According to r²SCAN, Cs2Pd9Pt4Rh2Te30(0001) (No. 162) has an adsorption energy of OH by r2SCAN of 0.48 eV, an adsorption energy of OOH by r2SCAN of 3.51 eV and an adsorption energy of OH less that of OOH by r2SCAN of -3.03 eV. According to r²SCAN, the (0001) facet of MgPt3TlSb (magnesium platinum thallium antimonide) (No. 194) (remark: on the MgSb side of (0001), nearest to Mg and Pt) has an energy of H2O's fragments side by side in r2SCAN of -0.10 eV. At the r²SCAN level, LaAgOSe(001) (No. 129) shows a surface energy of 0.84 J/m2. According to GGA-PBEsol, intermetallic ScWMo2 (No. 129) has a shear modulus of 82 GPa and a Young's modulus of 208 GPa.